First-principles data

According to PET-OMat-S (machine-learned potential), WGeSi (space group P4/mmm) has a mean atomic volume of 14.5 Å3/atom. At the revPBE+D3(BJ) level, Li2Ag2Cl3Br (space group R3m) shows an effective mass of electrons of 0.36 mₑ. According to revTPSS, the In2CdSe4(101) surface (space group I-42m) (10.6 Å film) has a conduction band minimum below the vacuum level of 4.67 eV. According to r2SCAN, the (101) surface of HfSnO4 (space group I41/amd) (9.7 Å film) has an E_surf of 1.16 J m⁻². According to PBE, a neutral vacancy on the Ge sublattice (next to 4 Ge) in SiGe (space group P3m1) (24-atom cell) (remark: doubtful) has a cell spin magnetic moment of 0.222 Bohr magnetons and a max. atomic spin moment m_s of 0.040 Bohr magnetons. According to PET-MAD-S 1.6 (machine-learned potential), Mg3CdZn4Se8 (space group P3m1) has a c44 of 17.45 GPa, a maximum phonon frequency at Γ (simulation cell) of 319.2 1/cm and a ΔE_mix vs. P3m1 CdZnSe2 and P3m1 MgZnSe2 of -0.045 meV/atom. According to PBEsol, PtRu (space group Pmn2_1) has a mean atomic volume of 14.2 Å3/atom. According to SevenNet-0 (machine-learned potential), CsCl-type AgLi (space group Pm-3m) has a ΔE_f of -0.22 eV atom⁻¹. At the HSE06@PBE level, the rock-salt RbH(110) surface (space group Fm-3m) (8.4 Å film) shows an ionisation energy of 3.86 eV. At the PBEsol level, neutral antisite Si on the Be sublattice (site 2 of 2) in Be2GeSiAs4 (space group I-4) (40-atom cell, from the pure elements) shows an energy of formation of 2.18 eV. At the LDA level, a 2D sheet of AlCl3 (space group C2/m) (3 layers) shows a calculated bandgap of 5.25 eV. At the r2SCAN level, a neutral vacancy on the In sublattice in AlIn2Cu3O6 (space group C2/m) (36-atom cell, from the pure elements) shows an energy of formation of 5.14 eV. According to PBE, the β-NaFeO2-type ZnGeN2(100) surface (8.3 Å film) has a conduction band minimum below the vacuum level of 4.49 eV. At the BLYP level, S replacing N in W2NbC2N (space group P3m1) (1 in 4) (remark: doubtful: it includes the strain energy of another functional's geometry) shows a substitutional energy of 2.45 eV. According to MACE-MPA-0 (machine-learned potential), C replacing N in CaN2 (space group I4/mmm) (1 in 16) has a substitutional energy of 0.00 eV. At the PBE level, the w-BN(11-20) surface (space group P6_3mc) (12.7 Å film) shows an ionisation energy of 6.69 eV.